First-principles data

| crystal | space group | theory | result |
|---|---|---|---|
| TiCo4Si2 | P42/mnm | r2SCAN | electron occupation of the 3d subshell per titanium atom 3.0; mean energy of the filled titanium 3d states measured from the Fermi level -1.95 eV; electron occupation of the 3d subshell per cobalt atom 7.8; mean energy of the filled cobalt 3d states measured from the Fermi level -2.75 eV; electron occupation of the 3p subshell per silicon atom 3.2; mean energy of the filled silicon 3p states measured from the Fermi level -4.26 eV |
| Sr3Ag4Si4 | Immm | r2SCAN | electron occupation of the 4d subshell per silver atom 9.8; mean energy of the filled silver 4d states measured from the Fermi level -5.30 eV; electron occupation of the 3p subshell per silicon atom 3.6; mean energy of the filled silicon 3p states measured from the Fermi level -2.35 eV |
| Ag$_{5}$SbS$_{4}$ | Cmc2$_{1}$ | r2SCAN | electron occupation of the 4d subshell per silver atom 9.8; occupied Ag 4d band center relative to the valence band maximum -3.62 eV; electron occupation of the 5s subshell per antimony atom 1.8; occupied Sb 5s band center relative to the valence band maximum -8.95 eV; electron occupation of the 5p subshell per antimony atom 2.5; electron occupation of the 3p subshell per sulfur atom 4.8 |
| Pd$_{8}$Zn$_{2}$Si (palladium zinc silicide) | Immm | r2SCAN | electron occupation of the 4d subshell per palladium atom 9.4; mean energy of the filled palladium 4d states measured from the Fermi level -2.71 eV; electron occupation of the 3d subshell per zinc atom 10; mean energy of the filled zinc 3d states measured from the Fermi level -6.97 eV; electron occupation of the 3p subshell per silicon atom 2.6; mean energy of the filled silicon 3p states measured from the Fermi level -4.44 eV |